Simulation summary

bare Si(100), with buckled dimers (p(2×2)) versus dried amorphous SiO2, with strained, exposed Si and 1.4 free OH per nm², initial uptake of methylsilane with no inhibitor, precursor at 10 Pa / transition-state theory on HSE06-D3(BJ)//r2SCAN+rVV10 (no better than guessing on published processes) (remark: r2SCAN+rVV10 missed its lab check on sticking probabilities; first steps on ideal surfaces, not a film's selectivity; one patch of a glass that a learned potential made; the limits are for a further step that takes 1 s or no time; the slab has a lower form; this approach missed its lab check on selectivity; uptake on bare Si may be too low) / lower limit of log10 of the uptake rate on bare Si over that on dried SiO2 (500 °C): 2.3 / lower limit of log10 of the uptake rate on bare Si over that on dried SiO2 (600 °C): 1.2 / upper limit of log10 of the uptake rate on bare Si over that on dried SiO2 (500 °C): 4.3 / upper limit of log10 of the uptake rate on bare Si over that on dried SiO2 (600 °C): 5.5